Calculated properties

Crystal & Space group & Case & Method & Remark & Result \\
\hline
In3GaSb3P & Pm & - & PBEsol & - & density 5.481 g/cm³; mean distance to the nearest neighbour 2.620 Å; lattice constant a 7.651 Å; lattice constant b 4.425 Å; lattice constant c 7.691 Å; β of the conventional cell 109.5 ° \\
trigonal ordered In$_{0.5}$Al$_{0.5}$As & P3m1 & (11$\bar{2}$0) face, 10.4 Å thick film & HSEsol & - & electron affinity 3.78 eV \\
rhombohedral AsGaInN & R3m & (11$\bar{2}$0) face, 7.2 Å thick film & LDA & doubtful: it includes the strain energy of another functional's geometry & surface energy 0.09 J/m2 \\
Na2ZnHgH6 & Fm-3m & - & WC & - & density of states within about 0.4 eV of the Fermi level 0.097 states/eV per atom; shear modulus (Hill average) 19.60 GPa; Young's modulus (Hill average) 52.32 GPa; highest zone-centre vibration of the computed cell 1371 cm⁻¹ \\
rocksalt PbS & - & (001) face, 6.0 Å thick film & r2SCAN & - & mean distance to the nearest neighbour 2.657 Å; distance between the film's outermost nuclei 2.854 Å; shortest distance between two atoms 2.657 Å \\
SnPt2Se6 & C2/m & sheet, 2 layers & rev-vdW-DF2 & - & ionization energy 5.47 eV \\
LuAuSn & F-43m & (110) surface, 4.7 Å film & PBE & - & electron affinity 3.56 eV \\
fcc Cu & - & substitutional Au, 1 out of 27 & MACE-MPA-0 (machine-learned potential) & - & substitution energy -0.02 eV \\